Simulation summary

With r2SCAN meta-GGA, we obtain for a random alloy of MgSi0.375Ge0.625P2 in I-42d a mean nearest-neighbour Si–P distance of 2.26 Å and a mean nearest-neighbour Ge–P distance of 2.33 Å.

Calculations on CoW2Cl10 in Cc with r2SCAN+U+rVV10 yield a calculated band-gap energy of 0.5 eV.

With r2SCAN+U, we obtain for the zirconium vanadium oxide ZrVO₄ in P2/c, monoclinic an energy above the hull (EAH) of 5 meV/atom and a ρ of 5.48 g/cc.

Calculations on a nearest-neighbor Sn_Ga–O_N pair in gallium nitride GaN with r2SCAN meta-GGA yield a lowest energy found at a separation of 3.23 Å relative to the nearest-neighbor pair (charge state +2) of -0.25 eV, a lowest energy found at a separation of 3.73 Å relative to the nearest-neighbor pair (charge state +2) of -0.32 eV, a lowest energy found at a separation of 3.74 Å relative to the nearest-neighbor pair (charge state +2) of -0.33 eV and a lowest energy found at a separation of 4.54 Å relative to the nearest-neighbor pair (charge state +2) of -0.38 eV.

Calculations on interstitial platinum diffusion in corundum Al₂O₃ (neutral) with r2SCAN meta-GGA (remark: r2SCAN's barrier changed by +0.32 eV from the smaller supercell to the larger, so it may not be converged in the cell's size) yield a three-dimensional migration energy of 1.25 eV.

With r2SCAN meta-GGA, we obtain for the (110) surface of CeSi2P6 in Cmc21 (ending in 2 P over SiP2) a workfunction of 4.9 eV.

With r2SCAN+rVV10 with HSE06 band edges, we obtain for a V_Tl center in thallium bismuth telluride TlBiTe₂ in R-3m, rhombohedral (in the growth that favours it most) a ΔEf(q = 0) with the Fermi energy at the VBM of 0.34 eV and a ΔEf(q = -1) with the Fermi energy at the VBM of 0.35 eV.

With r2SCAN+rVV10 with HSE06 band edges, we obtain for interstitial Pr in CsPrS2 in R-3m a 300 K emission peak width (FWHM) for capture of a VBM hole by the +2 charge state of 0.31 eV.

Calculations on the (101) surface of C₃H₁₂NNaO₈P₂ in P-1, triclinic (outermost layer 2 H (out of H₂O), subsurface O, Na, H₂O, H, O (out of H₂O) and H) with r2SCAN+rVV10 yield a surface energy per unit area of 0.4 J/m².

Calculations on the (11-20) surface of scandium platinum aluminum germanide Sc₃PtAl₃Ge₂ in P-62m, hexagonal (outermost layer 2 Al, subsurface PtGe₂) with r2SCAN meta-GGA yield a workfunction of 4.0 eV.

With HSE06 hybrid DFT, we obtain for a N_O center in scheelite ScVO₄ (remark: further charges may be stable) a trap level Et − Ev (3+/+) of 1.91 eV, a trap depth Ec − Et (3+/+) of 2.07 eV, a trap level Et − Ev (+/−) of 2.06 eV and a trap depth Ec − Et (+/−) of 1.92 eV.

With r2SCAN meta-GGA, we obtain for c-BP an enthalpy of formation of -0.5 eV atom⁻¹. Experimentally, BP (F-43m) has a formation enthalpy of -27.6 kcal/mol (cubic, 298 K).